formula & space group & case & method & remark & result \\
\hline
Nb₄AlC₃ MAX phase & - & - & PBEsol+DMFT & - & largest persistent d-electron local moment in the paramagnet 0.056 Bohr magnetons; instantaneous d-shell moment (maximum over sites) 1.695 Bohr magnetons \\
hexagonal Bi$_2$Ge$_3$O$_9$ & P6$_3$/m, No. 176 & Ir atom occupying a Bi lattice site, 1 in 4 & M06-2X & - & calculated largest spacing between adjacent energy levels near the Fermi level 6.792 eV; calculated energy gap between occupied and unoccupied states 6.792 eV \\
Ba4BiI5 & Immm & neutral Ba vacancy (6-fold site), 30-atom cell & DD-RSH-CAM & doubtful & calculated largest spacing between adjacent energy levels near the Fermi level 1.292 eV \\
(110)-oriented TaW₄Ir₅ surface & P4/mmm & slab thickness = 7.8 Å & optB88-vdW & - & workfunction 4.54 eV \\
Ga₃AlTeSe₃ & P3m1 & Sb substitutional on Te (Sb_Te) (next to 3 Al), sublattice concentration 1/6 & mBEEF & doubtful: it includes the strain energy of another functional's geometry & ΔE_sub 1.85 eV \\
(112̄0)-oriented Y₂TeS surface & P6₃/mmc & slab thickness = 8.0 Å & HSE06 & - & electronic density of states near the Fermi level (within about 0.2 eV) 0.458 states/eV per atom \\
Mn₂Zn₅ & - & (001)-oriented slab, approximately 10 Å in thickness, {11-23}-oriented in the parent hexagonal frame, chromium in place of the outermost manganese & PBEsol & - & workfunction 3.99 eV \\
VPt₃Te₈ & P3̄m1 & Ta substitutional on Pt (Ta_Pt) (site 2 of 2), sublattice concentration 1/9 & HSE06+D3(BJ) & - & total magnetization of the cell 6.193 Bohr magnetons; maximum site-projected spin moment 2.072 Bohr magnetons \\
Ni₂AuCu₈ & - & (001)-oriented slab, ca. 11 Å thick, in the ordered crystal's own setting, outermost Cu sites occupied by Ag & HSE06 & - & calculated bandgap energy 0.00 eV \\
SrLa₂AlO & P4/mmm & neutral antisite Sr on the Al sublattice (Sr_Al), pure-element reservoirs, 30-atom supercell & r2SCAN & - & E_f 3.32 eV \\
(110)-oriented Ti₄Co₅Ag surface & P4/mmm & slab thickness = 8.4 Å & r²SCAN+rVV10 & - & electronic density of states near the Fermi level (within about 0.2 eV) 0.679 states/eV per atom \\
MgCoB & P4/nmm & - & r²SCAN-L & - & electronic density of states near the Fermi level (within about 0.4 eV) 0.266 states/eV per atom \\